Simulation summary

We ran LAK on r2SCAN geometries on a Ga atom (neighbours O at 1.81, 1.83, 1.85 and 1.88 Å; nearest metal Ga at 3.15 Å; 4.76 Å from the defect) at an O vacancy holding one H (charge 0; as H on metal; the missing O was bonded to 2 Ga and 1 Zn; nearest metals Zn at 1.6 Å, Ga at 1.9 Å, Ga at 2.7 Å, Zn at 2.8 Å and Zn at 3.6 Å) in underdense amorphous InGaZnO4 of density 5.24 g/cm³ (remark: not checked against measurements; a learned potential made the glass; the isotropic part lacks core polarization; this form is never the stable one in HSE06) and found that its ⁶⁹Ga isotropic hyperfine coupling constant is 54.1 MHz, its ⁶⁹Ga hyperfine tensor principal component with the smallest absolute value is 50.9 MHz, its ⁶⁹Ga hyperfine principal value (intermediate in magnitude) is 51.5 MHz and its principal value of A(⁶⁹Ga) with the largest magnitude is 59.9 MHz.